1. hcp Co (P63/mmc), (0001) surface, 6.0 Å film: r2SCAN meta-GGA surface energy 2.3 J/m² [experiment: Co (β (HCP), P63/mmc): mean surface energy = 2.1 J/m²]
2. PuGe₃ (P4/mmm), Y-for-Pu substitution, 1/8 substitution: MACE-MPA-0 (machine-learned potential) substitution energy 0.2 eV
3. ordered MgGeSb₁.₅As₀.₅ (C2): r2SCAN meta-GGA energy of formation -0.2 eV per atom
4. Ga₇BAs₄Sb₄ (P1), neutral As antisite on the Sb site (site 2 of 4), 32-atom supercell: r2SCAN meta-GGA calculated gap between filled and empty levels 0.179 eV
5. AgCu₄ (001) (C2/m), film thickness 4.1 Å: rev-vdW-DF2 (remark: doubtful: it includes the strain energy of another functional's geometry) surface energy 1.8 J/m²
6. Te₂Se (R3m), atomically thin sheet, 1 layer thick: DFT-LDA energy of formation 0.1 eV per atom
7. Lu₂ScAlO₆ (R3): r²SCAN+rVV10 calculated widest gap near the Fermi level 4.590 eV, calculated gap between filled and empty levels 4.590 eV
8. ZrRu₂Sn (P4/mmm), neutral vacant Ru site, 32-atom host supercell, chemical potentials taken from the elemental phases: vdW-DF3-opt1 defect formation energy 1.4 eV